At the DFT (r2SCAN) level, Cu4Cd2Zn in R-3 shows a mean atomic volume of 14.3 Å³ per atom.
At the r²SCAN+U level, hexagonal FeAuO2 in P6_3/mmc, no. 194 shows a mean atomic volume of 12.5 Å³ per atom.